Computed values

r2SCAN predicts that a (101)-oriented BaSr2Fe2O6 surface [I4/mmm, tetragonal] (3.8 Å thick film) (remark: not the ground state) has a magnetic moment of 0.91 μB/atom. HSE06 predicts that a neutral Li interstitial in PbRuTeO6 [P312] (27-atom cell, from the pure elements) (remark: doubtful: it includes the strain energy of another functional's geometry) has an E_f of -1.87 eV. PBEsol gives Sc2ZrNiCu2Ga3 [Amm2, orthorhombic] an average volume per atom of 15.6 Å^3/atom. PBEsol predicts that Mn3CrCo4Ge4 [C2/m, monoclinic] has an E_form of -0.19 eV atom⁻¹. HSE06 gives a (010)-oriented ordered Cd0.5Zn0.5O surface [Cmc2_1, orthorhombic] (12.6 Å thick film) a surface energy γ of 1.06 J m-2. LDA predicts that Hf2TiS4Se2 [C2/m] (remark: doubtful: it includes the strain energy of another functional's geometry) has an E_form of -1.58 eV atom⁻¹. optB88-vdW gives a (111)-oriented L12 TiRh3 surface (6.6 Å thick film) an E_vac − E_F of 4.80 eV. PBEsol gives TiAu4Zn3 [P4/mmm, tetragonal] a D(E) averaged from about 0.4 eV below to about 0.4 eV above E_F of 0.493 states/eV per atom.